## amorphous multicomponent oxide with In, Ga and Zn cations in a mole ratio of 1:3:2, O atom (bonded to 1 In, 2 Ga and 1 Zn; to 1 In and 2 Ga without the defect; 3.83 Å from the defect) at an O vacancy (charge +2; the missing O was bonded to 1 In, 1 Ga and 1 Zn; nearest metals In at 2.4 Å, Zn at 2.4 Å, Ga at 3.2 Å, Ga at 3.3 Å and In at 3.4 Å)
r2SCAN results
remark: such values missed their lab check; a learned potential made the glass; includes a lasting rearrangement of the glass
quadrupole coupling C_Q of ¹⁷O: -3.82 MHz
field-gradient asymmetry η: 0.79